Q: What does TASK give for a (11-20) slab of Au<sub>3</sub>RbSi [No. 160] (6.8 Å thick film)?
A: The E<sub>vac</sub> − E<sub>VBM</sub> is 3.4 eV.

Q: What does rSCAN give for a (11-20) slab of AuRbTe [No. 194] (9.4 Å thick film)?
A: The E<sub>vac</sub> − E<sub>VBM</sub> is 4.4 eV.

Q: What does PBEsol+D3 give for a (11-20) slab of Cs<sub>2</sub>H<sub>6</sub>Si [No. 164] (5.7 Å thick film)?
A: The E<sub>vac</sub> − E<sub>VBM</sub> is 3.1 eV.

Task: estimate the PBEsol+D3(BJ) result for the (100) surface of Sr2ZnPAs [P21/m] (7.0 Å film).
Answer: E<sub>vac</sub> − E<sub>VBM</sub> 2.7 eV

Task: estimate the r²SCAN+SOC result for a (010) slab of Ba<sub>2</sub>FN<sub>2</sub> [No. 15] (8.2 Å thick film).
Answer: E<sub>vac</sub> − E<sub>VBM</sub> 1.3 eV

Q: What does GGA-PBEsol give for B<sub>C</sub> in a sheet of LiCN<sub>4</sub>H<sub>2</sub>O (1 out of 4) (remark: doubtful)?
A: The E<sub>vac</sub> − E<sub>VBM</sub> is 5.1 eV.

Q: What does r²SCAN+rVV10 give for a (11-20) slab of Cu<sub>2</sub>InLaO<sub>4</sub> [No. 164] (5.4 Å thick film)?
A: The E<sub>vac</sub> − E<sub>VBM</sub> is 4.1 eV.

Q: What does WC give for the (11-20) surface of Ga3B2NP4 [R3m] (6.9 Å film)?
A: The E<sub>vac</sub> − E<sub>VBM</sub> is 5.2 eV.

Q: What does LDA give for a (010) slab of InSb<sub>2</sub>Se [No. 2] (13.9 Å thick film)?
A: The E<sub>vac</sub> − E<sub>VBM</sub> is 4.9 eV.

Task: estimate the r²SCAN+rVV10 result for a (110) slab of BiCaIO<sub>2</sub> [No. 63] (5.2 Å thick film).
Answer: E<sub>vac</sub> − E<sub>VBM</sub> 5.4 eV

Task: estimate the r²SCAN result for the (010) surface of ScBiSe3 [P21/m] (7.9 Å film).
Answer: E<sub>vac</sub> − E<sub>VBM</sub> 5.8 eV

Q: What does r²SCAN give for a (010) slab of Cd<sub>2</sub>Hg<sub>2</sub>S<sub>5</sub>Zn [No. 8] (8.1 Å thick film)?
A: The E<sub>vac</sub> − E<sub>VBM</sub> is 6.1 eV.

Q: What does HSE give for a (001) slab of AlCsSe<sub>2</sub> [No. 15] (11.1 Å thick film)?
A: The E<sub>vac</sub> − E<sub>VBM</sub> is 5.7 eV.

Q: What does r²SCAN give for a (010) slab of strontium disulfide [No. 15] (9.0 Å thick film)?
A: The E<sub>vac</sub> − E<sub>VBM</sub> is 4.6 eV.

Task: estimate the HISS result for the (010) surface of NaAuSe2 [P21/c] (8.4 Å film).
Answer: E<sub>vac</sub> − E<sub>VBM</sub> 5.5 eV

Task: estimate the GGA-PBEsol result for a (100) slab of CsI<sub>5</sub>Rb<sub>4</sub> [No. 71] (7.8 Å thick film).
Answer: E<sub>vac</sub> − E<sub>VBM</sub> 5.1 eV